Computed values

compound, symmetry, system, method, remark, result
ZrSnSe3Te, "P3m1, no. 156", -, DFT-r2SCAN, -, N(E) within ~0.4 eV of E_F 0.125 states/eV per atom
TaNbC2, "P3m1, no. 156", "substitutional vanadium on the Ta site, 1 out of 9", DFT-r2SCAN, -, N(E) within ~0.4 eV of E_F 0.707 states/eV per atom
rock-salt ScAs, Fm-3m, "neutral As vacancy, 32-atom cell", DFT-r2SCAN, -, N(E) within ~0.4 eV of E_F 0.215 states/eV per atom
MoTaS2Se2, "P-6m2, no. 187", "point defect I_S, 1 out of 8", r2SCAN+rVV10, -, N(E) within ~0.4 eV of E_F 0.253 states/eV per atom
Eu3LuHg2Cd2, P-4m2, -, DFT-PBE, doubtful, N(E) within ~0.4 eV of E_F 1.692 states/eV per atom; spin polarization near E_F 64.30 %
MoReS4, "P-1, no. 2", "point defect P_S (site 3 of 4), 1 out of 16", DFT (LDA), -, N(E) within ~0.4 eV of E_F 0.359 states/eV per atom
hexagonal HfB2, -, "substitutional vanadium on the Hf site, 1 out of 8", optB86b-vdW, -, N(E) within ~0.4 eV of E_F 0.172 states/eV per atom
VMoB4, "Pmmm, no. 47", "point defect Nb_V, 1 out of 4", DFT-PBEsol, -, N(E) within ~0.4 eV of E_F 0.446 states/eV per atom
NbSnS4, P2/m, "neutral Sn interstitial, 24-atom cell", DFT-PBE, -, N(E) within ~0.4 eV of E_F 0.334 states/eV per atom
Be5Fe2Al4, "C2/m, no. 12", "point defect Li_Be (site 3 of 3), 1 out of 15", vdW-DF-cx, -, N(E) within ~0.4 eV of E_F 0.395 states/eV per atom
SnGe, "P-3m1, no. 164", -, DFT (LDA), -, N(E) within ~0.4 eV of E_F 0.095 states/eV per atom
La5Pb3, "P63/mcm, no. 193", -, DFT-PBEsol, -, N(E) within ~0.4 eV of E_F 1.079 states/eV per atom
B2 NiAl, "Pm-3m, no. 221", "point defect Co_Ni, 1 out of 16", DFT-PBE, -, N(E) within ~0.4 eV of E_F 0.465 states/eV per atom
LaPt5, "P6/mmm, no. 191", "point defect Sr_La, 1 out of 6", DFT-PBEsol, -, N(E) within ~0.4 eV of E_F 0.640 states/eV per atom
Heusler TiAlRu2, "Fm-3m, no. 225", "point defect Nb_Al, dopant: Nb, 12.5%", DFT-PBEsol, doubtful, N(E) within ~0.4 eV of E_F 0.578 states/eV per atom
6R-CaSi2, -, "point defect V_Si^{0} (site 1 of 2), simulation box of 24 atoms", DFT (LDA), -, N(E) within ~0.4 eV of E_F 0.260 states/eV per atom
W2C, Pbcn, -, DFT-PBEsol, -, N(E) within ~0.4 eV of E_F 0.473 states/eV per atom
NbW3, "P4/mmm, no. 123", "point defect V_Nb^{0}, simulation box of 32 atoms", DFT-PBEsol, -, N(E) within ~0.4 eV of E_F 0.564 states/eV per atom
Ba3CaRu2O9, "P-3m1, no. 164", -, AM05, doubtful, N(E) within ~0.4 eV of E_F 0.563 states/eV per atom
TiNbAl6, "Cmmm, no. 65", "point defect Nb_Ti^{0}, simulation box of 48 atoms", DFT (LDA), -, N(E) within ~0.4 eV of E_F 0.313 states/eV per atom
Nb4MnC2S4, "P2/m, no. 10", "point defect Br_S (4-fold site), dopant: Br, 12.5%", DFT-PBEsol, -, N(E) within ~0.4 eV of E_F 0.396 states/eV per atom; spin polarization near E_F -3.62 %; total magnetization of the cell 8.075 Bohr magnetons; maximum local spin moment 3.671 Bohr magnetons
NbAl, "Cmmm, no. 65", "point defect Zn_Al (site 2 of 2), dopant: Zn, 5.56%", DFT-PBEsol, -, N(E) within ~0.4 eV of E_F 0.540 states/eV per atom
ZrTa2C3, P-3m1, "neutral Ta-on-Zr antisite, 24-atom cell", DFT-PBEsol, -, N(E) within ~0.4 eV of E_F 0.316 states/eV per atom
LiC6, P6/mmm, -, r2SCAN+D3(BJ), -, N(E) within ~0.4 eV of E_F 0.149 states/eV per atom
LaPd2Sb2, P4/nmm, "Li substituting for Pd (4-fold site), 25% Li", DFT-r2SCAN, "doubtful: the average over energy may be far from the value at the Fermi level itself, and can even change the other way", N(E) within ~0.4 eV of E_F 0.347 states/eV per atom
NbMoS4, "R3m, no. 160", "point defect S_i^{0}, simulation box of 24 atoms", GFN1-xTB (tight binding), -, N(E) within ~0.4 eV of E_F 0.339 states/eV per atom
Ge2SiC, P3m1, -, DFT-PBE, -, N(E) within ~0.4 eV of E_F 0.192 states/eV per atom
TiTaO4, I41md, "Pb substituting for Ti, 1 in 6", DFT-r2SCAN, -, N(E) within ~0.4 eV of E_F 0.178 states/eV per atom; spin polarization near E_F 79.18 %; total magnetization of the cell 4 Bohr magnetons; maximum local spin moment 0.608 Bohr magnetons
Sn3Ge2Si, "P3m1, no. 156", "point defect N_Si, 1 out of 4", DFT-PBEsol, -, N(E) within ~0.4 eV of E_F 0.188 states/eV per atom
Ni3Al5, "P4/mmm, no. 123", "point defect Au_Ni (site 2 of 3), dopant: Au, 16.7%", DFT-PBEsol, -, N(E) within ~0.4 eV of E_F 0.382 states/eV per atom
Mo3IrCuAl3, P3m1, "neutral Cu-on-Al antisite (next to 3 Al, 3 Cu, 1 Ir and 4 Mo), 32-atom cell", DFT (LDA), -, N(E) within ~0.4 eV of E_F 0.586 states/eV per atom
Li2Si, "R-3m, no. 166", "point defect Ge_Si, 1 out of 8", DFT-PBE, -, N(E) within ~0.4 eV of E_F 0.182 states/eV per atom